First-principles data

formula & space group & system & theory & remark & result \\
\hline
rutile SnO2 & P42/mnm & N on O's site next to interstitial H, charge +1, spin 1/2, about Cs symmetry, nucleus: O with 3 Sn at 2.05 to 2.09 Å, 2.9 Å from the atom with the most spin, mean of 2 alike & DD-PBE0 on HSE06 geometries & a lower, rearranged state exists & isotropic ¹⁷O hyperfine coupling a -2.37 MHz; axial ¹⁷O hyperfine coupling b (A∥ = a + 2b) -2.77 MHz; quadrupole coupling eQVzz/h of ¹⁷O 6.55 MHz; net spin on the atom (in its Voronoi cell) 0.013 electrons \\
wurtzite zinc(II) oxide & - & Au$_{\mathrm{Zn}}$, charge +2, spin 1/2, about Cs symmetry, nucleus: O with 1 Au at 2.02 Å and 3 Zn at 2.02 to 2.05 Å, 2.79 Å from the atom with the most spin & r2SCAN on HSE06 geometries & in a test radical the isotropic part was over 25% off the all-electron value & isotropic ¹⁷O hyperfine coupling a -1.72 MHz; axial ¹⁷O hyperfine coupling b (A∥ = a + 2b) -3.53 MHz \\
bixbyite indium(III) oxide & Ia$\bar{3}$, no. 206 & (F$_{\mathrm{i}}$–Ge$_{\mathrm{In}}$) defect complex, charge +1, spin 1/2, on the In site with 6 O at a mean 2.18 Å, about C1 symmetry, nucleus: O with 1 Ge at 2.00 Å and 3 In at 2.21 to 2.28 Å, 2.38 Å from the atom with the most spin & DD-PBE0 on HSE06 geometries & a lower, rearranged state exists & isotropic ¹⁷O hyperfine coupling a -26.5 MHz; axial ¹⁷O hyperfine coupling b (A∥ = a + 2b) -23.6 MHz; quadrupole coupling eQVzz/h of ¹⁷O -2.91 MHz; net spin on the atom (in its Voronoi cell) 0.135 electrons \\
low quartz (silicon dioxide) & - & Ag$_{\mathrm{Si}}$, charge -2, spin 1/2, about C2 symmetry, nucleus: O with 1 Si at 1.56 Å and 1 Ag at 1.99 Å, 1.99 Å from the atom with the most spin, mean of 2 alike & DD-PBE0 on HSE06 geometries & - & isotropic ¹⁷O hyperfine coupling a -45.7 MHz; axial ¹⁷O hyperfine coupling b (A∥ = a + 2b) -16.6 MHz; net spin on the atom (in its Voronoi cell) 0.096 electrons \\
m-hafnia & - & N$_{\mathrm{i}}$, charge 0, spin 1/2, about C1 symmetry, nucleus: O with 3 Hf at 2.04 to 2.16 Å, 2.5 Å from the atom with the most spin & DD-PBE0 on HSE06 geometries & - & isotropic ¹⁷O hyperfine coupling a -14.6 MHz; axial ¹⁷O hyperfine coupling b (A∥ = a + 2b) -9.14 MHz; quadrupole coupling eQVzz/h of ¹⁷O 0.90 MHz; net spin on the atom (in its Voronoi cell) 0.052 electrons \\
rutile germania & - & Va$_{\mathrm{Ge}}$, charge -3, spin 1/2, about C1 symmetry, nucleus: O with 3 Ge at 1.87 to 1.91 Å, 2.65 Å from the atom with the most spin & DFT-HSE06 & - & isotropic ¹⁷O hyperfine coupling a -4.26 MHz; axial ¹⁷O hyperfine coupling b (A∥ = a + 2b) -3.85 MHz; quadrupole coupling eQVzz/h of ¹⁷O 7.62 MHz; field-gradient asymmetry η 0.14; net spin on the atom (in its Voronoi cell) 0.018 electrons; net s spin on the atom (in its PAW sphere) 0.001 electrons \\
α-aluminum oxide & R$\bar{3}$c, no. 167 & Al$_{\mathrm{i}}$, charge -2, spin 1/2, about C3 symmetry, nucleus: O with 3 Al at 1.75 to 1.80 Å, 2.96 Å from the atom with the most spin, mean of 3 alike & PBEsol on HSE06 geometries & the state is in doubt & isotropic ¹⁷O hyperfine coupling a -35.1 MHz; axial ¹⁷O hyperfine coupling b (A∥ = a + 2b) -6.82 MHz; net spin on the atom (in its Voronoi cell) 0.050 electrons \\
monoclinic ZrO2 & P21/c & Ge on Zr's site, charge -1, spin 1/2, about C1 symmetry, nucleus: O with 3 Zr at 2.10 to 2.20 Å, 2.47 Å from the atom with the most spin & PBEsol on HSE06 geometries & this charge is never the stable one & isotropic ¹⁷O hyperfine coupling a -26.5 MHz; axial ¹⁷O hyperfine coupling b (A∥ = a + 2b) -7.13 MHz; quadrupole coupling eQVzz/h of ¹⁷O -0.91 MHz; net spin on the atom (in its Voronoi cell) 0.058 electrons \\
Si2N2O & Cmc21 & vacancy of O next to a vacancy of O, charge +1, spin 1/2, about Cs symmetry, nucleus: O with 2 Si at 1.63 to 1.64 Å, 3.68 Å from the atom with the most spin, mean of 2 alike & r2SCAN on HSE06 geometries & this charge is never the stable one; in a test radical the isotropic part was over 25% off the all-electron value & isotropic ¹⁷O hyperfine coupling a -3.60 MHz; axial ¹⁷O hyperfine coupling b (A∥ = a + 2b) -0.50 MHz \\
IGZO & P2/m, no. 10 & (Zn$_{\mathrm{Ga}}$–Mg$_{\mathrm{Zn}}$) defect complex, Ga and Zn ordered in rows, charge 0, spin 1/2, about C1 symmetry, nucleus: O with 1 Ga at 1.94 Å, 1 Mg at 2.04 Å and 1 Zn at 2.08 Å, with the most spin & r2SCAN on HSE06 geometries & in a test radical the isotropic part was over 25% off the all-electron value & isotropic ¹⁷O hyperfine coupling a -66.3 MHz; axial ¹⁷O hyperfine coupling b (A∥ = a + 2b) -87.9 MHz \\
hafnium orthosilicate & I4$_1$/amd, no. 141 & Al$_{\mathrm{Si}}$, charge +1, spin 1, about C2 symmetry, nucleus: O with 1 Si at 1.63 Å and 2 Hf at 2.13 to 2.27 Å, 2.77 Å from the atom with the most spin, mean of 2 alike & r2SCAN on HSE06 geometries & a lower, rearranged state exists; in a test radical the isotropic part was over 25% off the all-electron value & isotropic ¹⁷O hyperfine coupling a -3.54 MHz; axial ¹⁷O hyperfine coupling b (A∥ = a + 2b) -4.26 MHz \\
ordered Hf$_{0.5}$Zr$_{0.5}$O$_2$ & Pc, no. 7 & Cu$_{\mathrm{Hf}}$, polar orthorhombic phase, Hf and Zr in alternate (001) planes, charge +2, spin 3/2, about C1 symmetry, nucleus: O with 2 Hf at 2.09 to 2.14 Å, 1 O at 2.19 Å and 1 Zr at 2.19 Å, 5.66 Å from the atom with the most spin & DD-PBE0 on HSE06 geometries & a lower, rearranged state exists & isotropic ¹⁷O hyperfine coupling a -18.3 MHz; axial ¹⁷O hyperfine coupling b (A∥ = a + 2b) -19.6 MHz; quadrupole coupling eQVzz/h of ¹⁷O -4.98 MHz; net spin on the atom (in its Voronoi cell) 0.356 electrons \\
rutile (titania) & - & W$_{\mathrm{Ti}}$, charge +1, spin 1/2, about D2h symmetry, nucleus: O with 2 Ti at 1.96 to 2.00 Å and 1 W at 1.98 Å, 1.98 Å from the atom with the most spin, mean of 4 alike & DFT-HSE06 & - & isotropic ¹⁷O hyperfine coupling a 3.21 MHz; axial ¹⁷O hyperfine coupling b (A∥ = a + 2b) -6.43 MHz; net spin on the atom (in its Voronoi cell) 0.045 electrons; net p spin on the atom (in its PAW sphere) 0.012 electrons \\
β-gallium(III) oxide & C2/m, no. 12 & P$_{\mathrm{O}}$, charge +2, spin 1/2, on the O site with 3 Ga at a mean 1.91 Å, about C1 symmetry, nucleus: O with 1 P at 1.64 Å and 2 Ga at 1.95 to 2.23 Å, 1.64 Å from the atom with the most spin & PBEsol on HSE06 geometries & this charge is never the stable one & isotropic ¹⁷O hyperfine coupling a -5.72 MHz; axial ¹⁷O hyperfine coupling b (A∥ = a + 2b) -16.0 MHz; quadrupole coupling eQVzz/h of ¹⁷O -5.33 MHz; net spin on the atom (in its Voronoi cell) 0.094 electrons \\
4H-silicon carbide & P6$_3$mc, no. 186 & (F$_{\mathrm{i}}$–O$_{\mathrm{C}}$) defect complex, 4H polytype, charge 0, spin 1/2, on the quasi-cubic site of C, about Cs symmetry, nucleus: O with 2 Si at 1.63 Å, part of the defect, 2.94 Å from the atom with the most spin & DFT-HSE06 & - & isotropic ¹⁷O hyperfine coupling a -28.9 MHz; axial ¹⁷O hyperfine coupling b (A∥ = a + 2b) -0.44 MHz; quadrupole coupling eQVzz/h of ¹⁷O -5.94 MHz; field-gradient asymmetry η 0.06; net spin on the atom (in its Voronoi cell) 0.011 electrons; net s spin on the atom (in its PAW sphere) 0.003 electrons \\